GGA-PBE predicts that InGaAl8As10 [Cm] (+2% biaxial strain in the (100) plane) has a calculated lowest direct band-gap energy E_dir of 0.913 eV.